Simulation summary

orthorhombic O1 Sc1 (Pmmn, No. 59)
functional: DFT-r2SCAN
ΔE$_{f}$: -3.14 eV per atom

rhombohedral Se3 Sr4 Te1 (R3m, No. 160), (11$\bar{2}$3) surface
functional: r2SCAN+rVV10
surface energy σ: 0.52 J m-2

orthorhombic Gd1 O4 V2 (Fddd, No. 70)
functional: Meep, on r2SCAN+U with the gap of HSE06
wire-grid polarizer extinction ratio at 248 nm: 9.1 dB
wire-grid polarizer transmittance at 248 nm: 70 %

rhombohedral Hg4 S1 Se3 (R3m, No. 160)
functional: HISS
calculated HISS band gap: 0.17 eV
calculated HISS minimum direct gap minus fundamental gap: 0.00 eV

orthorhombic Cu1 Er2 S1 (Cmcm, No. 63)
functional: DFT-r2SCAN
ΔE$_{f}$: -1.29 eV per atom

alpha-MnMoO4 (C2/m), gap: HSE06, wavelength: 248, period: 100, width: 30, height: 150
functional: Meep, on r2SCAN+U with the gap of HSE06
wire-grid polarizer extinction ratio at 248 nm: 3.2 dB
wire-grid polarizer transmittance at 248 nm: 89 %

MgS (P63mc), temperature: 300
functional: Boltzmann equation in PET-MAD, on a structure that the potential relaxed and DFT didn't
Tr(κ$_{L}$)/3 at 300 K (BTE, ML interatomic potential): 41.74 W/mK
phonon thermal conductivity in the direction of highest conductivity at 300 K from Boltzmann transport calculations with an ML potential: 43.28 W/mK
κ$_{L}$ along the lowest-κ direction at 300 K (MLIP, BTE): 40.97 W/mK
highest-to-lowest directional ratio of lattice thermal conductivity κ$_{l}$ at 300 K obtained by solving the BTE with a machine learning potential (MLP): 1.06
isotopically pure mean κ$_{L}$ at 300 K (MLIP, BTE): 44.21 W/mK
mean frequency-normalised phonon linewidth at 300 K from MLIP-based Boltzmann transport: 0.61 %

rhombohedral Si1 Te1 (R3m, No. 160), start: HSE06
functional: GW (G0W0 from HSE06)
calculated band gap: 0.17 eV
experiment: Si1 Te1 (amorphous): optical gap = 1.24 eV (mobility edge to mobility edge transition, pump-probe reflectivity)